First-principles data

(100) NbWMo$_4$ surface (space group Cmm2), t$_{film}$ = 9.5 Å; r2SCAN+SOC (remark: doubtful: it includes the strain energy of another functional's geometry); specific surface energy 3.50 J/m²
infinite-layer SrCuO2 (space group P4/mmm), Ti substituting for Cu, 1 in 8; GGA-PBEsol; DOS within ~0.4 eV of E$_F$ 0.187 states/eV per atom; spin polarisation in the vicinity of the Fermi level 13.78 %; net spin magnetization integrated over the cell 0.589 μB; largest local magnetic moment (spin contribution) 0.231 μB
L12 MnPt$_3$ (space group Pm$\bar{3}$m), Co dopant on a Mn site, 1 of 8 replaced; HSE06 hybrid DFT; largest local magnetic moment (spin contribution) 4.302 μB
MgY2Te4 (space group C2/m), (001) surface, 13.1 Å film; r2SCAN meta-GGA; specific surface energy 1.04 J/m²
AgSbGa2S5 (space group P3m1); PET-OMat-S+D3(BJ) (machine-learned potential); V/N 21.8 Å3/atom
Sc$_3$Ru$_2$Pt, film with its surfaces parallel to the (101) planes, approximately 12 Å thick, {310} in cubic notation; GGA-PBEsol; E$_{vac}$ − E$_F$ 3.44 eV
Fe2Co8Ni5Pd (space group Cm); BEEF-vdW (remark: doubtful: it includes the strain energy of another functional's geometry); formation enthalpy 0.03 eV/atom
zirconium vanadate (ZrV$_2$O$_7$) (space group Pa$\bar{3}$), W dopant on a vanadium site, 1 of 8 replaced; AM05 (remark: doubtful); net spin magnetization integrated over the cell 0.221 μB; largest local magnetic moment (spin contribution) 0.098 μB
Pb4SnSe5 (space group C2/m), (100) surface, 6.2 Å film; HSE06 hybrid DFT; electron affinity 3.85 eV
Hf$_4$Co$_7$Ge$_6$ (space group Im$\bar{3}$m), Pt dopant on a Ge site, 1 of 12 replaced; r2SCAN meta-GGA; DOS within ~0.4 eV of E$_F$ 0.440 states/eV per atom
Co2ZrSi2 (space group I4/mmm); GGA-PBEsol; DOS within ~0.4 eV of E$_F$ 0.569 states/eV per atom
Cr2As (space group P4/nmm), (100) surface, 5.2 Å film; r2SCAN meta-GGA; DOS within ~0.2 eV of E$_F$ 0.547 states/eV per atom; spin polarisation in the vicinity of the Fermi level 52.96 %; largest local magnetic moment (spin contribution) 3.881 μB